First-principles data

[CCSD(T)//PBE0-D3(BJ)] the gas-phase reaction InMe2(NHiPr) → InHMe2 + HN=CMe2 (remark: not checked against measurements): heat of reaction at 298 K (ΔH, negative if exothermic) = 101.9 kJ/mol